First-principles data

revPBE gives trigonal Cd2CaP2 (P-3m1) an electron effective mass m* of 0.13 m₀.
DFT (LDA) gives zinc-blende ZnS (F-43m) (+2.4% biaxial strain in the (001) plane, other dimensions held) an electron effective mass m* of 0.15 m₀. When unstrained ZnS (cubic, F-43m) is measured, the electron mass is 0.34 m_e.
DFT (r2SCAN) gives cubic lithium antimonide (Li3Sb) (Fm-3m) (+3.6% shear strain between [001] and [110]) (remark: doubtful: differences from other cells or methods may come from unequal k-meshes, smearings or other settings) an electron effective mass m* of 0.36 m₀.
PBEsol+D3 gives rock-salt calcium sulfide (-1% uniaxial strain along [001]) (remark: doubtful) an electron effective mass m* of 0.37 m₀.
SCC-DFTB (tight binding) gives C (Fd-3m) (+1.6% biaxial strain in the (001) plane) an electron effective mass m* of 0.39 m₀. When unstrained C (diamond, Fd-3m) is measured, the electron mass is 0.386 m_e (single crystal, conductivity, time-resolved cyclotron resonance).
GLLB-SC gives Li2O (Fm-3m) (at 5 GPa) an electron effective mass m* of 0.57 m₀.
LAK gives CuAu-ordered AlGaN2 an electron effective mass m* of 0.27 m₀.
DFT (PBEsol) gives T2-Al2MgC2 (P-3m1) (+1.6% biaxial strain in the (11-20) plane, other dimensions held) an electron effective mass m* of 0.37 m₀.
WC predicts that rhombohedral InBPSb (R3m) has an electron effective mass m* of 0.32 m₀.
optB88-vdW predicts that tetragonal Al2InN3 (I-4m2) (-1.5% biaxial strain in the (001) plane) has an electron effective mass m* of 0.22 m₀.
DFT (PBEsol) predicts that TiSiO4 (I-4m2) has an electron effective mass m* of 3.59 m₀.
revPBE predicts that tetragonal AlSc2N3 (I4/mmm) (+4.5% uniaxial strain along [001]) has an electron effective mass m* of 0.22 m₀.